[SevenNet-0 (machine-learned potential)] MgNiO₃ (#62): lowest optical-branch frequency at the BZ center (negative for an imaginary mode) = 78.54 cm^-1